Simulation summary

Compound  Symmetry  System  Functional  Result
monoclinic GaNaGeSe₂S₂  C2  -  GGA-PBEsol  mean electronic relative permittivity 5.580; long-wavelength refractive index (mean over directions) 2.362
monoclinic Ag₂Ba₂S₂Se  C2/m  +1.5% isotropic strain within the (001) plane  GGA-PBEsol  volume 27.8 Å³/atom